{"compound": "C hopping along Pb(for Si⁰)-Si¹⁺-O at a Si(110)/SiO2 interface, model G (entry 50: Si-Si 2.38 Å, Si-O-Si 150°) at -4.0% strain", "method": "PET-MAD (a learned potential)", "formation energy with respect to the atom in crystalline silicon [eV]": 0.293, "reaction energy ΔE for the diffusion step [eV]": 3.30}
{"compound": "single hop of N along Si(2+)-O-Si(3+) at the interface of SiO2 with (001)-oriented silicon (structural model B, across site 24, bridge angle 152°)", "method": "PET-MAD (a learned potential)", "formation energy with respect to the atom in crystalline silicon [eV]": 2.70, "diffusion barrier [eV]": 0.0220}
{"compound": "Ge hopping along C(for Si²⁺)-O-Si²⁺ at a Si(001)/SiO2 interface, model A (across 7: Si-O-Si 138°) at -6.0% strain", "method": "HSE06 (VASP, on relaxed structures, mesh: 4)", "formation energy with respect to the atom in crystalline silicon [eV]": 1.49, "reaction energy ΔE for the diffusion step [eV]": 1.56}
{"compound": "Pb migration along the O–Sn–O path (Sn replacing Si⁴⁺) at the Si(001)/SiO2 interface under +4.2% strain (model A, around site 1, Si–O–Si angles of 118° and 132°)", "method": "PET-MAD (a learned potential)", "formation energy with respect to the atom in crystalline silicon [eV]": -1.39, "reaction energy ΔE for the diffusion step [eV]": 0.810}
{"compound": "Si⁰–Si²⁺–O diffusion pathway for aluminum at the interface between (001) silicon and SiO2 (model A, entry 54: Si–Si = 2.40 Å, Si–O–Si = 148°)", "method": "r2SCAN (VASP, relaxed, arrangements: 3)", "formation energy with respect to the atom in crystalline silicon [eV]": 2.89, "reaction energy ΔE for the diffusion step [eV]": -1.70}
{"compound": "single hop of P along Si(2+)-O-Si(3+) at the interface of SiO2 with (001)-oriented silicon (structural model B, across site 24, bridge angle 152°)", "method": "DFT-HSE06", "formation energy with respect to the atom in crystalline silicon [eV]": 3.09, "reaction energy ΔE for the diffusion step [eV]": 0.121, "diffusion barrier [eV]": 0.808}
{"compound": "Si hopping along O-Sn(for Si⁴⁺)-O at a rough Si(001)/SiO2 interface (around 13: Si-O-Si 132° and 121°)", "method": "PET-MAD (a learned potential)", "formation energy with respect to the atom in crystalline silicon [eV]": 0.864, "reaction energy ΔE for the diffusion step [eV]": 0.696}
{"compound": "S migration step via Si(+1)–O–Si(+4) at crossing 10 (135° Si–O–Si angle) of the model C Si(110)–SiO2 boundary", "method": "HSE06 (CP2K, on a learned potential's structure)", "formation energy with respect to the atom in crystalline silicon [eV]": 0.789, "diffusion barrier [eV]": 0.875}
{"compound": "Si migration along O-Si⁴⁺-O at the Si(111)/SiO2 interface (model A, around site 19, Si-O-Si angles 140° and 130°)", "method": "PET-MAD (a learned potential)", "formation energy with respect to the atom in crystalline silicon [eV]": 4.20, "reaction energy ΔE for the diffusion step [eV]": 0.0747}
{"compound": "C hopping along Si¹⁺-O-Si²⁺ at a Si(110)/SiO2 interface, model A (across 10: Si-O-Si 139°) at -0.1% strain", "method": "PET-MAD (a learned potential)", "formation energy with respect to the atom in crystalline silicon [eV]": 2.75, "diffusion barrier [eV]": 0.486}
{"compound": "As migration along Si²⁺-O-Si⁴⁺ at the Si(111)/SiO2 interface under +0.4% strain (model A, across site 5, Si-O-Si angle 130°)", "method": "PET-MAD (a learned potential)", "formation energy with respect to the atom in crystalline silicon [eV]": 3.45, "reaction energy ΔE for the diffusion step [eV]": 0.0266}
{"compound": "As migration along Ge–O–Si⁴⁺ (Ge replacing Si³⁺) at the Si(111)/SiO2 interface under +0.4% strain (model A, across bridge 25, Si–O–Si angle 142°)", "method": "PET-MAD (a learned potential)", "formation energy with respect to the atom in crystalline silicon [eV]": 2.10, "reaction energy ΔE for the diffusion step [eV]": 1.04}
{"compound": "germanium hop along the Si¹⁺–O–Si⁴⁺ bridge in model D of the interface between silicon (110) and SiO2 (crossing path 16, Si–O–Si bond angle of 140°)", "method": "r2SCAN (VASP, relaxed)", "formation energy with respect to the atom in crystalline silicon [eV]": 3.06, "reaction energy ΔE for the diffusion step [eV]": 0.112}
{"compound": "Sb migration along Si²⁺–O–Si²⁺ at the Si(001)/SiO2 interface under -1.4% strain (model A, across site 14, Si–O–Si angle 142°)", "method": "PET-MAD (a learned potential)", "formation energy with respect to the atom in crystalline silicon [eV]": 2.98, "diffusion barrier [eV]": 0.313}
{"compound": "O migration along Ge-SiH2-Si⁴⁺ (Ge replacing Si⁴⁺, SiH2 replacing O) in a-SiO2 at +2.0% strain (model C, across site 48, Si-O-Si angle 166°)", "method": "PET-MAD (a learned potential)", "formation energy with respect to the atom in crystalline silicon [eV]": 0.000824, "reaction energy ΔE for the diffusion step [eV]": -1.01}
{"compound": "Pb migration along the O–Ge–O path (Ge substituting for Si⁴⁺) at the Si(111)/SiO2 interface (model A, around site 1, Si–O–Si angles of 117° and 117°)", "method": "DFT-HSE06", "formation energy with respect to the atom in crystalline silicon [eV]": 0.696, "reaction energy ΔE for the diffusion step [eV]": 0.581}
{"compound": "O hopping along Si⁴⁺-BH(for O)-Si⁴⁺ in amorphous SiO2, model C (across 46: Si-O-Si 162°)", "method": "PET-MAD (a learned potential)", "formation energy with respect to the atom in crystalline silicon [eV]": -0.734, "reaction energy ΔE for the diffusion step [eV]": -0.173}
{"compound": "Pb diffusion via the O–Si⁴⁺–O path around site 8 (∠Si–O–Si = 134° and 125°) in Si(001)/SiO2 interface model A at a strain of +4.0%", "method": "PET-MAD (a learned potential)", "formation energy with respect to the atom in crystalline silicon [eV]": 2.54, "reaction energy ΔE for the diffusion step [eV]": -0.627}
{"compound": "P hopping along Ge(for Si³⁺)-O-Si⁴⁺ at a Si(111)/SiO2 interface, model A (across 25: Si-O-Si 142°) at -5.0% strain", "method": "PET-MAD (a learned potential)", "formation energy with respect to the atom in crystalline silicon [eV]": 2.45, "reaction energy ΔE for the diffusion step [eV]": 1.11}
{"compound": "Sn diffusion along Si⁴⁺–O–Si⁴⁺ in a-SiO2 with one VO (crossing 27, ∠Si–O–Si = 132°)", "method": "PET-MAD (a learned potential)", "formation energy with respect to the atom in crystalline silicon [eV]": 1.43, "reaction energy ΔE for the diffusion step [eV]": -0.345}
{"compound": "Si⁰–Si²⁺–O diffusion pathway for thallium at the interface between (001) silicon and SiO2 (model A, entry 20: Si–Si = 2.36 Å, Si–O–Si = 139°) subjected to -7.0% strain", "method": "PET-MAD (a learned potential)", "formation energy with respect to the atom in crystalline silicon [eV]": 1.22, "reaction energy ΔE for the diffusion step [eV]": -0.017}
{"compound": "silicon jump from O past Si⁴⁺ to the NH that replaces O, around site 19 in model A of the Si(001)–SiO2 interface (Si–O–Si bond angles 144° and 155°)", "method": "r2SCAN (VASP, relaxed)", "formation energy with respect to the atom in crystalline silicon [eV]": 2.77, "reaction energy ΔE for the diffusion step [eV]": 0.754}
{"compound": "Cs jump along Al–O–Si(IV) (substitutional Al at one Si(IV) site) in amorphous SiO2 model A (across 1: Si–O–Si = 119°)", "method": "r2SCAN (VASP, relaxed)", "formation energy with respect to the atom in crystalline silicon [eV]": -11.2, "reaction energy ΔE for the diffusion step [eV]": -0.174}
{"compound": "Si⁰–Si¹⁺–O migration path of atomic oxygen for entry 21 (2.38 Å Si–Si bond, 127° Si–O–Si angle) in model E of the Si(111)–SiO2 interface with -1.5% applied strain", "method": "PET-MAD (a learned potential)", "formation energy with respect to the atom in crystalline silicon [eV]": -0.91, "diffusion barrier [eV]": 5.27}
{"compound": "Si hopping along C(for Si⁰)-Si²⁺-O at a Si(001)/SiO2 interface, model B (entry 46: Si-Si 2.34 Å, Si-O-Si 150°) at +1.4% strain", "method": "PET-MAD (a learned potential)", "formation energy with respect to the atom in crystalline silicon [eV]": 2.77, "reaction energy ΔE for the diffusion step [eV]": 1.25}
{"compound": "palladium diffusing along Si⁴⁺–O–Si⁴⁺ bridge 5 (∠Si–O–Si = 115°) in model D of amorphous SiO2", "method": "PET-MAD (a learned potential)", "formation energy with respect to the atom in crystalline silicon [eV]": 3.46, "diffusion barrier [eV]": 0}
{"compound": "Tl hopping along O-Si⁴⁺-CH2(for O) at a Si(110)/SiO2 interface, model A (around 29: Si-O-Si 143° and 157°) at -1.2% strain", "method": "PET-MAD (a learned potential)", "formation energy with respect to the atom in crystalline silicon [eV]": -2.06, "reaction energy ΔE for the diffusion step [eV]": 4.83}
{"compound": "Ge hopping along Ge(for Si²⁺)-O-Hf(for Si²⁺) at a Si(110)/SiO2 interface, model A (across 24: Si-O-Si 146°) at -0.1% strain", "method": "PET-MAD (a learned potential)", "formation energy with respect to the atom in crystalline silicon [eV]": 0.941, "reaction energy ΔE for the diffusion step [eV]": 0.425}
{"compound": "Si hopping along CH2(for O)-Si⁴⁺-CH2(for O) at a Si(001)/SiO2 interface, model A (around 6: Si-O-Si 131° and 137°)", "method": "PET-MAD (a learned potential)", "formation energy with respect to the atom in crystalline silicon [eV]": 4.95, "reaction energy ΔE for the diffusion step [eV]": -2.03}
{"compound": "N hopping along Si⁰-Ge(for Si³⁺)-S(for O) at a rough Si(001)/SiO2 interface (entry 19: Si-Si 2.35 Å, Si-O-Si 140°)", "method": "DFT-HSE06", "formation energy with respect to the atom in crystalline silicon [eV]": -0.732, "diffusion barrier [eV]": 2.19}
{"compound": "(001) Si/SiO2 interface (model B) with boron diffusing along Si³⁺-Si³⁺-O (entry #2, Si-Si = 2.26 Å, Si-O-Si = 125°)", "method": "PET-MAD (a learned potential)", "formation energy with respect to the atom in crystalline silicon [eV]": 4.20, "reaction energy ΔE for the diffusion step [eV]": -2.97}
{"compound": "Si hopping along O-Pb(for Si⁴⁺)-O at a Si(110)/SiO2 interface, model B (around 9: Si-O-Si 130° and 122°)", "method": "PET-MAD (a learned potential)", "formation energy with respect to the atom in crystalline silicon [eV]": -4.29, "reaction energy ΔE for the diffusion step [eV]": 4.06}